DFT results

| crystal | symmetry | system | method | remark | result |
|---|---|---|---|---|---|
| gas-phase dissociation HfCl2(NEtMe) → HfCl(NEtMe) + Cl | - | - | ωB97M-V//ωB97X-D3(BJ) | not checked against measurements; the spin-orbit correction may lower a closed shell slightly too much | bond strength (BDE, 0 K) 5.13 eV |
| adlayer of Cp on Ru/Si-terminated CsCl-type RuSi(110) | - | 1.7 nm² cell | rev-vdW-DF2 | not checked against measurements | E_f per adsorbate at 4.1 nm⁻² (average, referenced to CH4(g) and H2(g)) 5.55 eV; E_f per adsorbate at 4.7 nm⁻² (average, referenced to CH4(g) and H2(g)) 5.89 eV |
| dissociative electron attachment to gas-phase TaHCl4 yielding TaHCl3⁻ + Cl | - | - | B2GP-PLYP-D3(BJ)//ωB97X-D3(BJ) | not checked against measurements | thermochemical reaction threshold ΔE(0 K) 2.48 eV |
| ZrBr | R-3m | - | rev-vdW-DF2 | its phonons are doubtful | ω_max (no LO–TO splitting) 246 cm^-1; zero-point energy 0.027 eV per atom; molar vibrational entropy at 298 K (per mole of formula units) 72.4 J/(mol K) |
| layered hexagonal (held flat) GaN with Sc on 8.33% of the cation sites | - | clamped to the wurtzite phase's (0001) plane at +3% biaxial strain, one quasi-random Ga44Sc4N48 cell | r²SCAN | not checked against measurements | lattice parameter a 3.309 Å; cell length c 4.771 Å |
| gas-phase ion-pair formation e⁻ + La(OMe)3 → La(OMe)2⁺ + OCH3⁻ + e⁻ | - | - | PBE0-D3(BJ)//ωB97X-D3(BJ) | not checked against measurements | thermochemical reaction threshold ΔE(0 K) 7.83 eV |
| dicobalt hexacarbonyl tert-butylacetylene adsorbed on bare monoclinic ZrO2(-111) | - | coverage 0.75 per nm², intact | r²SCAN+rVV10 | at best metastable, as a reacted form is lower in r2SCAN+rVV10 | net QTAIM charge of the adsorbate -0.22 e; adsorption-induced change in vacuum level, ΔE_vac 0.07 eV |
| amorphous Al2O3 with 7.2×10¹⁴ OH/cm² | - | reaction SiMe2Cl2 → SiMe2Cl* + Cl* (SiMe2Cl2 = dichlorodimethylsilane), 1.11 nm² cell | r²SCAN+rVV10 | one patch of a glass that a learned potential made; the slab has a lower form | dTS(Si–O) of the bond formed in the reaction 1.96 Å; dTS(Cl–Al) of the bond formed in the reaction 2.54 Å; Si–Cl separation at the saddle point for the bond that breaks 2.36 Å; lower limit of the transition-state imaginary frequency 68 cm^-1 |
| amorphous SiO2 with a surface OH concentration of 4.1 × 10¹⁴ cm⁻² | - | etch step (*O)3SiF + PF3(g) → (*O)2SiF2 + *OPF2 (PF3 breaking the Si-O back bond), at the Si that starts bonded to F at 1.58, O at 1.60, O at 1.61 and O at 1.63 Å, whose 1.63 Å bond breaks, 1.45 nm² cell | HSE06-D3(BJ)//r²SCAN+rVV10 with a CCSD(T) cluster correction | not checked against measurements; one patch of a glass that a learned potential made; one site of one small amorphous model; the reference surface relaxed to a lower form; the surface is metastable, as it has a lower form | adsorption energy E_ads before reaction (negative = exothermic) -0.43 eV; ΔE (separated reactants → product) -1.30 eV |
| process e⁻ + SiCl3(NCO) → SiCl3 + NCO⁻ (dissociative attachment, gas phase) | - | - | B2GP-PLYP-D3(BJ)//ωB97X-D3(BJ) | not checked against measurements | thermochemical reaction threshold ΔE(0 K) 1.56 eV |
| AlN | P6_3mc | wurtzite structure, in compression along [10-10], other stresses relaxed | r²SCAN | not checked against measurements | ideal compressive strength (first maximum of the true stress) 35.3 GPa; compressive engineering strain at peak stress 14 %; theoretical strength as a fraction of the modulus of elasticity E 0.101 |
| amorphous In-Ga-Zn oxide (In:Ga:Zn = 5:1:6) | - | In atom (bonded to 6 O; 2.72 Å from the defect) at interstitial H (charge -1; as a hydroxyl; nearest metals Zn at 2.4 Å, Zn at 2.5 Å, In at 2.7 Å, Zn at 2.9 Å and Zn at 3.3 Å) | HSE06 on r²SCAN geometries | such values missed their lab check, which had only other elements; a learned potential made the glass; it may ionize in a larger cell; metals trap two of the electrons, and in HSE06 such forms are almost never as stable as charge +1 | ¹¹⁵In quadrupolar coupling constant C_Q -152 MHz |
| formation of the HOCH⁺/H⁻ ion pair in electron collisions with free CH2OH molecules | - | parent molecule: hydroxymethyl radical | CCSD(T)//ωB97X-D3(BJ) | not checked against measurements | thermochemical reaction threshold ΔE(0 K) 11.62 eV |
| β-ZrF4 (100) surface | - | ligand transfer F* + CCl4 → Cl* + CFCl3, which hands Cl to a top Zr atom (originally bonded to 6 F), 1.54 nm² cell | HSE06-D3(BJ)//r²SCAN+rVV10 | not checked against measurements | E_ads before reaction (negative = bound) -0.47 eV; reaction energy from the separated reactants to the separated products -0.01 eV; reaction energy to the adsorbed products, referenced to the separated reactants, excluding desorption -0.05 eV; desorption energy of the product molecule 0.04 eV |
| Si-terminated CoSi2(111) slab with Ag substituted at one Si site 4.5 Å below the surface | - | - | rev-vdW-DF2 | this method missed its lab check on pure metals; the thin clean slab is slightly more stable with its upper planes slid | Ag_Si defect formation energy with chemical potentials from solid Ag and solid Si 2.15 eV; energy of the impurity at this site relative to the same kind of site 6.1 Å deep (negative means more stable here) 0.00 eV |
| thermal ALD of RuAl on Al-terminated RuAl(100) from Ru(chd)(CO)3, then AlCl3, then H2 | - | doses: 10 Pa for 2 s then 100 Pa for 10 s then 100 Pa for 10 s, with 5 s purges, chd: 1,3-cyclohexadiene | a mean-field microkinetic model on optB88-vdW//rev-vdW-DF2 (worse than guessing on published processes) | this model missed its lab check; growth from the precursor alone may be false; the model has no sink for the precursor's carbon, so any that stays limits growth; self-limited growth, off the film's composition, with solid Al2O3 favoured; not yet steady | net Al GPC at 400 °C 0.015 atoms/nm²; net Ru GPC at 400 °C 0.33 atoms/nm² |